Calculated properties

- triclinic Hf2Zr2Pt3Au (P1): r²SCAN crystallographic density D_x 14.34 g/cm3, mean nearest-neighbour (NN) spacing 2.725 Å, lattice parameter a 7.064 Å, length of lattice vector b 7.064 Å, lattice constant c 7.074 Å
- monoclinic LiSc2NbO6 (P21/c): HSE crystallographic density D_x 4.302 g/cm3, mean nearest-neighbour (NN) spacing 1.977 Å, lattice parameter a 5.052 Å, length of lattice vector b 5.252 Å, lattice constant c 9.551 Å, conventional-cell β 119.5 degrees
- A15 Nb3Sb, -1% strain applied along the [001] axis: r²SCAN crystallographic density D_x 9.095 g/cm3, mean nearest-neighbour (NN) spacing 2.705 Å, minimum first-shell distance around Sb 2.930 Å, longest center-to-vertex distance in the Sb coordination polyhedron 2.956 Å, average transverse strain 0.233 % [observed: unstrained Nb3Sb (β-W, Pm-3n): density = 9.126 g/cm³]
- trigonal Ga2SeS (P-3m1): r²SCAN+D3(BJ) crystallographic density D_x 4.529 g/cm3, mean nearest-neighbour (NN) spacing 2.392 Å, lattice parameter a 3.665 Å, lattice constant c 15.79 Å, Ga-site bond length averaged over the 4 nearest neighbours 2.402 Å
- monoclinic Au4Ni3 (Cm): GGA-PBEsol crystallographic density D_x 16.03 g/cm3, mean nearest-neighbour (NN) spacing 2.611 Å, lattice parameter a 8.690 Å, length of lattice vector b 3.743 Å, lattice constant c 6.197 Å, conventional-cell β 97.80 degrees
- tetragonal Au2WS4 (I-42m): rev-vdW-DF2 crystallographic density D_x 7.151 g/cm3, mean nearest-neighbour (NN) spacing 2.336 Å, lattice parameter a 5.750 Å, Au-site bond length averaged over the 4 nearest neighbours 2.493 Å
- monoclinic SrLaO4 (C2/m), C2/m ordering, 54% unlike pairs: r²SCAN crystallographic density D_x 4.997 g/cm3, mean nearest-neighbour (NN) spacing 2.028 Å, lattice parameter a 14.60 Å, length of lattice vector b 4.076 Å, lattice constant c 6.976 Å, conventional-cell β 111.5 degrees
- hexagonal Zr3Co2Ga3 (P-62m): r²SCAN crystallographic density D_x 7.496 g/cm3, mean nearest-neighbour (NN) spacing 2.645 Å, lattice parameter a 6.827 Å, lattice constant c 3.297 Å, Zr-site bond length averaged over the 12 nearest neighbours 2.899 Å